First-principles data

RPBE//rev-vdW-DF2 gives the bond scission of adsorbed OCFO that gives CO2* and F* on iridium (100) (remark: not checked against measurements) a reaction energy at infinite separation of the adsorbed species of 0.51 eV. RPBE//rev-vdW-DF2 gives the bond scission of adsorbed CH2C(O)CHC(O)O that gives CH2C(O)CHCO* and O* on rhodium (100) (remark: not checked against measurements) a reaction energy at infinite separation of the adsorbed species of 0.00 eV.